Computed values

| formula | system | functional | remark | equilibrium charge state for any Fermi level position in the Si gap [e] |
|---|---|---|---|---|
| structural model 3 of the Si(001)/SiO<sub>2</sub> interface | Si dangling bond (backed by three Si, a centre of the Pb family) with added SH near the interface, depth in Si = 0.9 Å, relative to interface 1 | HISS | one site in one model; shallow levels aren't counted; a lower structure may be missing | 0.00 |